Computed values

At the RPBE//r2SCAN+rVV10 level, the etch step (*O)3Hf(OH) + HF(g) → (*O)3HfF + H2O(g) (HF replacing OH; Hf in place of the reacting Si atom) on low-cristobalite SiO2(101) carrying 4.9 single silanol (≡Si–OH) sites per nm² (1.63 nm² supercell) (remark: r2SCAN+rVV10 missed its lab check on barriers; a barrierless path may exist; a higher saddle may lie on the way; the saddle covers only a later part of the step) shows a barrier height above the first point on the reaction path of 0.28 eV, a ΔE‡ measured from the separated reactants of -0.87 eV and an overall activation energy (maximum energy rise from any state to any later state, desorption included) of 0.50 eV.

According to optB88-vdW//r2SCAN+rVV10, the reaction Ru(tmm)(CO)3 → Ru(tmm)(CO)2* + CO (Ru(tmm)(CO)3 = tricarbonyl(trimethylenemethane)ruthenium) on Si(100)-(2×1), with one H on each dimer atom (1.18 nm² cell) (remark: r2SCAN+rVV10 missed its lab check on barriers) has an activation energy from the adsorbed state of 1.59 eV and a transition-state energy referenced to the reactants at infinite separation of 1.07 eV.

According to RPBE//r2SCAN+rVV10, the reaction Cl* + H* → HCl(g) (recombinative desorption) at the two atoms of one dimer (Si-Cl and Ge-H) on otherwise Cl-covered Si(001)-2×1 (2.36 nm² cell) (remark: r2SCAN+rVV10 missed its lab check on barriers) has an energy barrier of 1.89 eV, a barrier for the back reaction of the adsorbed products of 0.15 eV and an overall activation energy, largest rise from any state to a later one, with desorption included of 1.89 eV.